{"compound": "hexagonal AlN", "space_group": "P63mc, #186", "system": "decohesion between adjacent (01-12) planes, wurtzite-type crystal structure", "method": "r²SCAN", "remark": "this method missed its lab check; may depend on the slab's thickness; leaves out plastic flow and lattice trapping", "lowest mode-I Griffith critical stress intensity KG among all crack-front directions [MPa m^0.5]": 1.48, "Griffith K_Ic for the toughest crack-front direction [MPa m^0.5]": 1.49}
{"compound": "NiAl", "space_group": "Pm-3m", "system": "cleavage on the (310) plane", "method": "r²SCAN", "remark": "this method missed its lab check; r2SCAN probably overstates the clean faces' magnetism; leaves out plastic flow and lattice trapping", "lowest mode-I Griffith critical stress intensity KG among all crack-front directions [MPa m^0.5]": 0.99, "Griffith K_Ic for the toughest crack-front direction [MPa m^0.5]": 1.06}
{"compound": "orthorhombic NiSi", "space_group": "Pnma, #62", "system": "decohesion between adjacent (001) planes, MnP structure, setting with c > a > b", "method": "r²SCAN", "remark": "this method missed its lab check; leaves out plastic flow and lattice trapping", "lowest mode-I Griffith critical stress intensity KG among all crack-front directions [MPa m^0.5]": 0.91, "Griffith K_Ic for the toughest crack-front direction [MPa m^0.5]": 1.03}
{"compound": "orthorhombic TiSi2", "space_group": "Fddd, #70", "system": "decohesion between adjacent (010) planes, structure type C54, axis convention c > a > b", "method": "r²SCAN", "remark": "this method missed its lab check; leaves out plastic flow and lattice trapping", "lowest mode-I Griffith critical stress intensity KG among all crack-front directions [MPa m^0.5]": 1.15, "Griffith K_Ic for the toughest crack-front direction [MPa m^0.5]": 1.17}
{"compound": "Ir", "space_group": "Fm-3m", "system": "cleavage on the (111) plane", "method": "r²SCAN", "remark": "this method missed its lab check; leaves out plastic flow and lattice trapping", "mode I Griffith fracture toughness [MPa m^0.5]": 1.80}
{"compound": "cubic Cu", "space_group": "Fm-3m, #225", "system": "decohesion between adjacent (110) planes", "method": "r²SCAN", "remark": "this method missed its lab check; leaves out plastic flow and lattice trapping", "lowest mode-I Griffith critical stress intensity KG among all crack-front directions [MPa m^0.5]": 0.75, "Griffith K_Ic for the toughest crack-front direction [MPa m^0.5]": 0.86}